{"compound": "rhombohedral Sc2(CO3)3 (scandium carbonate)", "space_group": "#155", "method": "r2SCAN meta-GGA", "crystallographic density D_x [g/cm³]": 2.66, "energy relative to the most stable decomposition products [meV atom⁻¹]": -23, "cohesive energy [eV per atom]": 6.31}